r²SCAN+rVV10 run on LiHF2 [R-3m] finished: D_calc = 2.34 g/cc, E_compound − E_competing phases = -18 meV per atom, cohesion energy = 3.92 eV atom⁻¹ [measured: density 2.22 g/cm³]
r²SCAN+rVV10 run on Cu2Te3 [P-3m1] finished: D_calc = 7.28 g/cc, cohesion energy = 3.04 eV atom⁻¹, total density of states (TDOS) at EF = 0.673 per eV per atom
r²SCAN+rVV10 run on trigonal silver aluminium sulfide (AgAlS₂) [P3m1] finished: D_calc = 4.56 g/cc, E_compound − E_competing phases = 53 meV per atom, cohesion energy = 4.11 eV atom⁻¹ [measured: AgAlS2 (chalcopyrite, I-42d): density 3.94 g/cm³]
r²SCAN run on LaRuSi2 [Cmcm] finished: D_calc = 6.33 g/cc, cohesion energy = 5.64 eV atom⁻¹, total density of states (TDOS) at EF = 0.679 per eV per atom
r²SCAN run on cubic Ti₃Sc₂Ca₃O₁₂ [Ia3̄d] finished: D_calc = 3.57 g/cc, cohesion energy = 6.67 eV atom⁻¹
r²SCAN run on trigonal W₃LiO₉ [P3̄m1] finished: D_calc = 7.01 g/cc, E_compound − E_competing phases = 39 meV per atom, cohesion energy = 6.23 eV atom⁻¹, total density of states (TDOS) at EF = 0.13 per eV per atom
r²SCAN run on orthorhombic PtTiSi [Pnma] finished: D_calc = 10.17 g/cc, cohesion energy = 6.08 eV atom⁻¹, total density of states (TDOS) at EF = 0.14 per eV per atom
r²SCAN+rVV10 run on Sn2Sb2Te3Se2 [P-3m1] finished: D_calc = 6.29 g/cc, cohesion energy = 3.05 eV atom⁻¹
r²SCAN run on cubic TlSbO₃ [Fd3̄m] finished: D_calc = 8.32 g/cc, E_compound − E_competing phases = 74 meV per atom, cohesion energy = 3.95 eV atom⁻¹
r²SCAN+rVV10 run on cubic Bi₂K [Fd3̄m] finished: D_calc = 7.18 g/cc, E_compound − E_competing phases = -41 meV per atom, cohesion energy = 2.36 eV atom⁻¹, total density of states (TDOS) at EF = 0.38 per eV per atom
r²SCAN run on cubic BiNb₆Ta [Pm3̄] finished: D_calc = 10.44 g/cc, E_compound − E_competing phases = -15 meV per atom, cohesion energy = 6.15 eV atom⁻¹, total density of states (TDOS) at EF = 0.48 per eV per atom
r²SCAN run on tetragonal LiB₃ [P4₂/mmc] finished: D_calc = 1.73 g/cc, E_compound − E_competing phases = 12 meV per atom, cohesion energy = 5.30 eV atom⁻¹
r²SCAN run on cubic ZrK₂TeO₆ [Fm3̄m] finished: D_calc = 5.02 g/cc, E_compound − E_competing phases = -60 meV per atom, cohesion energy = 4.94 eV atom⁻¹
r²SCAN run on Li2MgPt4Zn [P4/mmm] finished: D_calc = 13.15 g/cc, E_compound − E_competing phases = 55 meV per atom, cohesion energy = 4.29 eV atom⁻¹, total density of states (TDOS) at EF = 0.28 per eV per atom
PBEsol run on tetragonal VGa₂LiN₄ [I4̄2m] finished: D_calc = 4.75 g/cc
r²SCAN run on hexagonal Ni₂SbTe [P6̄m2] finished: D_calc = 8.60 g/cc, E_compound − E_competing phases = 36 meV per atom, cohesion energy = 3.73 eV atom⁻¹, total density of states (TDOS) at EF = 0.59 per eV per atom